DFT results

DFT-r2SCAN predicts that TiMnRu2 in Fm-3m has a compression modulus of 213 GPa. DFT-r2SCAN predicts that Ba₂Sr₂Au in #123 has a compression modulus of 17 GPa. r2SCAN+rVV10 gives YbI2 in P-3m1 a compression modulus of 15 GPa. DFT-r2SCAN predicts that Ag2P3 in C2/m has a compression modulus of 75 GPa. DFT-r2SCAN gives rutile (TiO₂) a compression modulus of 235 GPa. As measured, it has a bulk modulus of 206 GPa (rutile). DFT-r2SCAN gives Ir₅Ge₇ in #107 a compression modulus of 188 GPa. DFT-r2SCAN gives CuHg₂BS₄ in #82 a compression modulus of 81 GPa. DFT-r2SCAN predicts that La₂Pt₃AgAl₄ in #115 has a compression modulus of 115 GPa. r2SCAN+rVV10 predicts that BaSrZnAl in #160 has a compression modulus of 17 GPa. DFT-r2SCAN gives Sc₂Mn₃Ni in #194 a compression modulus of 80 GPa. DFT-r2SCAN predicts that TiNbCo₂ in #123 has a compression modulus of 179 GPa. DFT-r2SCAN predicts that Mg₄Cu₂Zn₃ in #12 has a compression modulus of 65 GPa. DFT-r2SCAN gives ScMgRh4 in F-43m a compression modulus of 179 GPa. DFT-r2SCAN gives Ti₂CuSi₄ in #63 a compression modulus of 140 GPa. DFT-r2SCAN predicts that BaSr₂In₆O₁₂ in #174 has a compression modulus of 143 GPa. DFT-r2SCAN gives LaAuGe in #194 a compression modulus of 88 GPa. DFT-r2SCAN gives KCuPO4·H2O in P21/c a compression modulus of 30 GPa. DFT-r2SCAN gives Ba2YCu5S6 in C2/m a compression modulus of 62 GPa. DFT-r2SCAN gives Zr₃Rh₂PdZnAl₂ in #38 a compression modulus of 152 GPa. DFT-r2SCAN predicts that YAu2Zn4 in P42/mnm has a compression modulus of 102 GPa. DFT-r2SCAN gives Tm₂CuB₄O₁₀ in #14 a compression modulus of 210 GPa. DFT-r2SCAN gives VMo2CoP4 in P-3m1 a compression modulus of 186 GPa. DFT-r2SCAN predicts that ZrPdZnAl in #216 has a compression modulus of 139 GPa. DFT-r2SCAN predicts that Sc₃PtGa₂AlGe₂ in #38 has a compression modulus of 109 GPa. r2SCAN+rVV10 predicts that ZrSeS in Pmn21 has a compression modulus of 34 GPa. DFT-r2SCAN predicts that Ba₂AgAu₃As₄ in #115 has a compression modulus of 74 GPa. DFT-r2SCAN gives LaIrAl5 in P4/mmm a compression modulus of 96 GPa. DFT-r2SCAN gives BaSrYSbO6 in F-43m a compression modulus of 142 GPa. DFT-r2SCAN predicts that YScO₃ in #148 has a compression modulus of 165 GPa. DFT-r2SCAN predicts that Pd₂Pt₄Au in #12 has a compression modulus of 227 GPa. DFT-r2SCAN gives La₃AlGe₃ in #44 a compression modulus of 68 GPa. DFT-r2SCAN gives AgAsO₃ in #148 a compression modulus of 128 GPa.